tetragonal GeTaTi [I4/mmm, No. 139] by SevenNet-l3i5 (machine-learned potential) (remark: without LO-TO splitting) → highest phonon wavenumber at q = 0 (without LO–TO splitting) 304 cm^-1
orthorhombic Ag2CdHfS2Te2 [Fmm2, No. 42] by PET-OMat-S (machine-learned potential) (remark: without LO-TO splitting) → highest phonon wavenumber at q = 0 (without LO–TO splitting) 332 cm^-1
ZrMoCN [P31m] by GGA-PBEsol (remark: without LO-TO splitting) → highest phonon wavenumber at q = 0 (without LO–TO splitting) 793 cm^-1
tetragonal BeLiP [P4/nmm, No. 129], +0.75% strain applied along the [001] axis by GGA-PBEsol (remark: without LO-TO splitting) → highest phonon wavenumber at q = 0 (without LO–TO splitting) 627 cm^-1